Computed values

[HSE06 hybrid DFT] elemental silicon (Si), pair made of a substitutional Pt impurity and the Li interstitial, charge 0, spin 1/2, about C1 symmetry, nucleus: Si with 4 Si at 2.35 to 2.36 Å, 5.96 Å from the atom with the most spin, mean of 2 alike (remark: the ground state is unsure): Voronoi spin population of the atom = 0.030 electrons, integrated s spin density inside the atomic PAW sphere = 0.003 electrons, spin-up minus spin-down p occupation in the atom's PAW sphere = 0.011 electrons, d-orbital spin population in the atom's PAW sphere = 0.001 electrons
[HSE06 hybrid DFT] monoclinic HfO2(001) on amorphous SiO2, Si atom (bonded to 3 O at 1.64 to 1.69 Å and 1 N at 1.67 Å; bonded to the added N; 0.6 Å into the amorphous SiO2 from the interface) at an O vacancy with added N (charge -1; 0.3 Å into the monoclinic HfO2 from the interface) in a stack (remark: one small model of the interface): IAO partial charge on Si in the ground state = 1.65 e
[r2SCAN meta-GGA] amorphous ternary oxide containing gallium and zinc in a mole ratio of 1 to 2, Zn atom (bonded to 2 O and 2 H; to 3 O without the defect; 1.55 Å from the defect) at an O vacancy holding two H (charge 0; as two H on metals; the missing O was bonded to 4 Zn; nearest metals Zn at 1.6 Å, Zn at 1.8 Å, Zn at 2.3 Å, Zn at 2.6 Å and Zn at 3.4 Å) (remark: not checked against measurements; a learned potential made the glass; with the core hole its sign may differ): initial-state Zn 1s binding energy relative to the average for zinc in the defect-free film = 1.13 eV, initial-state Zn 1s core-level shift (CLS) from the same atom's binding energy in the pristine structure = 0.20 eV
[rev-vdW-DF2 on r²SCAN+rVV10 geometries] Si28B6P4O75 model of BPSG with three B and two P for every 14 Si, reaction Si-O + HBr → Si-Br + H-O of one molecule with one Si-O bond, at a typical Si–O–Si linkage of 141°, breaking bond 1.63 Å, target Si bonded to 4 O, leaving O to 2 Si (remark: barely checked against measurements; the glass is a bond-switching model; probably about 0.2 eV too low, to judge by coupled cluster on molecules): energy of the transition state with respect to the separated reactants (free molecule and glass) = 1.70 eV, ΔE‡ relative to the molecule's lowest minimum beside the bond = 1.69 eV
[PBEsol on r²SCAN+rVV10 geometries] (001)-oriented polar orthorhombic Hf0.5Zr0.5O2 (space group Pca2_1) between short-circuited titanium-terminated TiN(111) electrodes, 8 cation planes thick, ordered alloy, rock-salt TiN strained to fit the film, abrupt single-domain model, polarization counted from cubic fluorite, with La in place of all the outermost cations and 1/2 O removed for each outermost cation at its top interface, at the top electrode (remark: the same calculation in r2SCAN+rVV10 missed its lab check; sensitive to spin; includes any change in the interface's bonding): change in electron Schottky barrier height on polarization reversal (P away from minus toward the electrode) = 0.74 eV
[r²SCAN+rVV10] cluster of 5 rhodium atoms on hydroxylated monoclinic HfO2(-111) with 2.3 terminal OH per nm² and 2.3 bridging OH per nm², prior to any reaction with the substrate (remark: this method missed its lab check): energy of the heaped or upright form relative to the flat-lying form = -0.53 eV
[HSE06 hybrid DFT] aluminium nitride (AlN), substitutional Fe impurity at the Al site, charge +1, spin 2, about C3v symmetry, nucleus: N with 3 Al at 1.90 to 1.94 Å and 1 Fe at 1.91 Å, 1.91 Å from the atom with the most spin, mean of 3 alike: ¹⁴N Fermi contact hyperfine constant = 4.53 MHz, nitrogen-14 anisotropic hyperfine parameter (A∥ − a)/2 = 1.28 MHz, e²Qq/h (¹⁴N) = 0.98 MHz, quadrupolar asymmetry parameter ηQ = 0.34, Voronoi spin population of the atom = 0.139 electrons, integrated s spin density inside the atomic PAW sphere = 0.007 electrons
[ωB97M-V/SMD//B3LYP-D4] the aqueous cleavage of the Ge-Ge bond of GeH2(GeH3)-GeH3 (a cluster model of germanium) by water, 4 further explicit waters, in pure water, direct path with no adduct (remark: this method missed its lab check; the change with temperature is unreliable; ωB97M-V's barriers for Ge and SiGe are far above those from measured etch rates): ΔG‡ at 80 °C (maximum rise in G from the reactants or any prior minimum) = 181.5 kJ/mol, decadic logarithm of the Eyring–Polanyi rate per bond in s⁻¹ at 80 °C in neat water = -14.0, ΔG‡ at 160 °C (maximum rise in G from the reactants or any prior minimum) = 195.7 kJ/mol, decadic logarithm of the Eyring–Polanyi rate per bond in s⁻¹ at 160 °C in neat water = -10.6
[r2SCAN meta-GGA] amorphous ternary oxide containing indium and gallium in a mole ratio of 2 to 1, O atom (neighbours Ga at 1.88 Å (which has 5 O), In at 2.11 Å (6 O), In at 2.11 Å (6 O); 3.14 Å from the defect) at interstitial H (charge -1; as H on metal; nearest metals In at 1.8 Å, Ga at 2.5 Å, Ga at 2.8 Å, Ga at 2.9 Å and Ga at 3.0 Å) (remark: not checked against measurements; a learned potential made the glass; usually not the lowest form at this charge; includes a lasting rearrangement of the glass; without the cell's charged background, about 0.2 eV higher per unit of positive charge; with the core hole its sign may differ): initial-state O 1s binding energy relative to the average for oxygen in the defect-free film = -0.46 eV, initial-state O 1s core-level shift (CLS) from the same atom's binding energy in the pristine structure = -0.55 eV
[r2SCAN meta-GGA] gallium(III) phosphide (GaP), pair made of a substitutional Mg impurity at the Ga site and a P vacancy, q = -2 (remark: such values missed their lab check, which had only other elements; one k-point can split like atoms by about 0.3 eV): initial-state EB(defective) − EB(pristine) for P 2p, averaged over 2 atoms 3.9 Å from the defect center = -0.82 eV, initial-state Ga 2p core-level binding energy shift relative to the pristine crystal, averaged over 2 atoms at 4.1 Å from the defect center (lower value of 2 inequivalent site types at that distance) = -0.72 eV, initial-state ΔEB(Ga 2p) w.r.t. perfect crystal (avg. of 2 atoms at r = 4.1 Å from defect center, higher-valued of 2 site types at this r) = -0.61 eV, initial-state P 2p BE shift vs. pristine bulk (one atom, 4.4 Å from defect center) = -0.57 eV, initial-state EB(defective) − EB(pristine) for P 2p, averaged over 2 atoms 4.6 Å from the defect center = -0.46 eV
[DD-r²SCAN] rutile stannic oxide, substitutional Mn impurity at the Sn site, spin state with total moment 3 μB for defect charge 0 and 4 μB for defect charge -1: (0/−) charge transition level above the VBM = 2.68 eV, (0/−) charge transition level below the CBM = 1.31 eV
[HISS] N on O's site near the interface of amorphous SiO2 on amorphous InGaZnO4 (model 2), 3.5 Å into the amorphous InGaZnO4 from interface 2 (remark: one site in one model; the same calculation in HSE06 missed its lab check): thermodynamic transition level ε(0/-1) relative to the valence band maximum of amorphous InGaZnO4 = 2.24 eV
[r²SCAN+rVV10 on r²SCAN geometries] reconstructed NH2- and NH-terminated amorphous Si3N4 surface with 6.9 HF/nm² added, recoil ejection of SiF2(NH2)(NH3) from the surface, kick along the outward normal to the group fragment of 1 Si, 2 F, 2 N and 5 H as a whole, which has 1 Si-N bond to the surface and whose Si lies 1.24 Å below the highest atom, 1.16 nm² cell at 0 K (remark: not checked against measurements; a learned potential made the glass): frozen-atom removal energy (to take neutral fragment of 1 Si, 2 F, 2 N and 5 H far away with every atom frozen) = 6.12 eV
[HSE06 on r²SCAN geometries] non-crystalline In–Ga–Zn oxide with [In]:[Ga]:[Zn] = 2:1:3, O atom (bonded to 2 In and 1 Ga; to 3 In and 1 Ga without the defect; 3.59 Å from the defect) at an O vacancy holding two H (charge +2; as one H on metal and a hydroxyl; the missing O was bonded to 1 Ga and 3 Zn; nearest metals Zn at 1.9 Å, Zn at 2.0 Å, Zn at 2.3 Å, Ga at 3.1 Å and Zn at 3.4 Å) (remark: such values missed their lab check; a learned potential made the glass; the sign means little, as η is near 1): oxygen-17 quadrupolar coupling C_Q = 4.73 MHz
[r²SCAN with HSE06 band edges + a hydrogenic model with r²SCAN's band mass] rutile GeO2 in P42/mnm, interstitial Ti, in the growth that favours it most, with chemical potentials relative to the elements of -4.55 eV for Ti (remark: a lower state may be missing; not checked against measurements): charge-state +1 formation energy (EF at the VB maximum) = 3.64 eV, charge-state 0 formation energy (EF at the VB maximum) = 7.37 eV
[PBEsol on HSE06 geometries] corundum (aluminium oxide), pair made of a substitutional Ca impurity at the Al site and a substitutional Ge impurity at the Al site, charge +2, spin 1, about C1 symmetry, nucleus: O with 4 Al at 1.88 to 2.15 Å and 1 O at 2.13 Å, 7.14 Å from the atom with the most spin: ¹⁷O isotropic hyperfine coupling constant = -17.2 MHz, anisotropic ¹⁷O hyperfine coupling constant b (A∥ = a + 2b) = -31.4 MHz, e²qQ/h for ¹⁷O = -6.06 MHz, Voronoi spin population of the atom = 0.391 electrons
[r²SCAN-D4//ωB97X-D3(BJ)] gas-phase formation of WH(O)F3 and SiF(CH3)3 from WOF4 and SiH(CH3)3 via ligand exchange (remark: not checked against measurements): H(TS) − H(separated reactants) at 298 K on the singlet (S = 0) surface = 55.5 kJ/mol
[HSE06 hybrid DFT] interstitial H near the interface of Si3N4 on the polar faces of GaN, 2.5 Å into the GaN from interface 2, the N face, (000-1), of GaN against Si3N4, bonded to 1 N at charge +1, bonded to 2 Ga at charge -1, Fermi level at the VBM of GaN, against H2 molecules (remark: one site in one model; not checked against measurements): formation energy for a defect charge of +1 = -1.70 eV, formation energy for a defect charge of -1 = 4.47 eV
[HSE06 hybrid DFT] c-indium sesquioxide, substitutional Tc impurity at the In site, In site in a shell of 6 O, mean radius 2.19 Å, charge states +3 and +2 with net moments of 1 μB and 2 μB respectively: mass-weighted structural difference ΔQ = (Σ mi ΔR_i²)^½ between charge states +3 and +2 = 2.31 amu^½ Å, max. atomic displacement, +3/+2 = 0.18 Å
[optB88-vdW//rev-vdW-DF2] reaction Al(CH3)2Cl* → Al(CH3)2* + Cl* on Al-terminated θ-CuAl2(001) precovered with 2.2 hfac per nm², 1.83 nm² cell, hfac: hexafluoroacetylacetonate (remark: the same calculation in rev-vdW-DF2 missed its lab check on clean surfaces' barriers; the layer rearranges into a lower form than its reference; the layer has a lower arrangement that the search missed; the surface itself rearranges; counts from the reactant's rearranged layer; the top may be too high, as its layer is in a higher form than the reactant's; the search may have missed a lower arrangement of the layer): forward activation barrier from the adsorbed reactant = 0.54 eV
[r²SCAN + one-dimensional multiphonon theory with HSE06 coupling] gallium(III) nitride (GaN), pair made of a substitutional Sn impurity at the Ga site and the H interstitial, N↑ − N↓ equivalent to 1 μB at q = +1 and 0 μB at q = 0, higher-lying local minimum at q = 0 (remark: one charge is never the lowest (negative U); from an extrapolated curve; near or past the s-wave limit, so it only shows fast capture; such values missed their lab check badly, and real capture can be far faster): σn(T = 300 K) for direct multiphonon capture of an electron at a defect of charge +1 = 8e-13 cm²
[harmonic transition-state theory on RPBE//rev-vdW-DF2] the reaction SiH2Cl2* → SiHCl2* + H* on Si-terminated NiSi2(111) precovered with 15.6 Ni per nm², 1.15 nm² cell: log10 of the reverse rate constant in s⁻¹ at 300 °C, per site at unit coverages = 13.1, log10 of the reactive sticking probability at 300 °C = 0.0
[RPBE//r²SCAN+rVV10] F/Au(100) with 11.9 F atoms nm⁻² adsorbed on the originally clean surface, surface area of 1.34 nm² per cell (remark: a rebuilt layer, which a real surface needn't reach; r2SCAN+rVV10 missed its lab check on level shifts): φ = 6.47 eV, change in work function from the unmodified surface = 1.62 eV
[PBEsol on HSE06 geometries] magnesia (MgO), substitutional Ti impurity at the Mg site, charge 0, spin 1, about C2h symmetry, nucleus: O with 6 Mg at 2.10 to 2.11 Å, 4.7 Å from the atom with the most spin, mean of 12 alike: ¹⁷O isotropic hyperfine coupling constant = -0.61 MHz, anisotropic ¹⁷O hyperfine coupling constant b (A∥ = a + 2b) = -0.13 MHz, e²qQ/h for ¹⁷O = 0.08 MHz, Voronoi spin population of the atom = 0.001 electrons
[rev-vdW-DF2] deposition of solid W from gaseous WF6 and SiH(CH3)3 by WF6 + 6 SiH(CH3)3 → W + 6 SiF(CH3)3 + 3 H2, with all other species gaseous (remark: this method missed its lab check, putting depositions too far uphill): ΔEel for the reaction = -5.57 eV, ΔrG at 200 °C, pi = 1 bar for every gas = -6.76 eV, ΔrG at 300 °C, pi = 1 bar for every gas = -6.98 eV, ΔrG at 400 °C, pi = 1 bar for every gas = -7.22 eV
[r2SCAN meta-GGA] hafnium zirconate (HfZrO4) in Pc, pair made of a substitutional La impurity at the Zr site and an O vacancy, 1Hf+2Zr-coordinated O site (mean 2.11 Å), net spin polarization 1 μB in the -2 charge state and 0 μB in the -3 charge state (remark: one charge is never the lowest (negative U); the host also self-traps holes; such energies were too low in their lab check): vertical emission energy for radiative capture of a hole by the defect in charge state -3 = 3.63 eV
[DFT (PBEsol)] clean m-ZrO2(-111) surface with an adsorbed W_5 cluster, lowest-energy isomer identified, without surface reaction (remark: the same calculation in r2SCAN+rVV10 missed its lab check; rests on an intact structure that is metastable against reacting with the surface): binding energy per atom relative to isolated adatoms (positive = bound) = 2.84 eV, reaction energy for cluster(N) → cluster(N−1) + isolated adatom, all adsorbed = 3.92 eV, E/atom above the bulk metal = 2.91 eV, energy released per atom on forming the adsorbed cluster from free gas-phase atoms (positive if exothermic) = 6.23 eV, fragmentation energy into adsorbed clusters of 3 and 2 atoms = 4.79 eV
[PBE0-D3(BJ)/SMD//B3LYP-D4] Si–O bond cleavage in Si(OH)2F-OSi(OH)3 (a cluster model of SiO2) by F⁻ in aqueous solution, no extra explicit waters, [etchant] = 1 mol/L, by an associative mechanism (remark: this method missed its lab check; with so few waters the barrier may be far off): ΔG‡ at 25 °C (maximum rise in G from the reactants or any prior minimum) = 64.8 kJ/mol, log10 of the pseudo-first-order Eyring rate constant per bond in s⁻¹ at 25 °C and 1 mol/L etchant = 1.4
[DD-r²SCAN] 4H-carborundum, pair made of Si on the C site and a substitutional Ti impurity at the Si site, most stable geometry for each charge state (remark: not checked against measurements): lowest eigenvalue of the elastic dipole tensor in charge state 0 (positive for lattice expansion) = 15.1 eV, intermediate eigenvalue of the elastic dipole tensor in charge state 0 (positive for lattice expansion) = 34.0 eV, P1 in the 0 charge state (elastic dipole principal values ordered P1 ≥ P2 ≥ P3, positive for dilatation of the crystal) = 34.0 eV
[r2SCAN meta-GGA] MgZn3Se4 in P-43m, substitutional As impurity at the Zn site, chemically ordered alloy: nearest-neighbor As-Zn distance (charge state -1) = 2.50 Å, As off-site displacement, q = -1 = 0.86 Å
[RPBE//rev-vdW-DF2] CH3O on Ru(10-15) with 8.9 preadsorbed O atoms per nm², in-plane cell area 1.35 nm² (remark: the same calculation in rev-vdW-DF2 missed its lab check on clean surfaces; the layer rearranges into a higher form than its reference, and a lower one may exist; the search may have missed a lower arrangement of the layer): formation energy (gas-phase references: CH4, H2O, H2) = 1.37 eV, adsorption energy difference from the bare surface (positive if weaker) = 0.72 eV
[r²SCAN+rVV10 on rev-vdW-DF2 geometries] β-Ga2O3, clean (010) surface, ordered monolayer of the amine C6H7N (R-NH2 → RNH2*, R = phenyl), Γ = 4.37 molecules nm⁻², 3/cell (remark: this kind of calculation missed its lab check; such changes were mostly too negative): work function change upon coating (vacuum level shift, no band bending) = -2.15 eV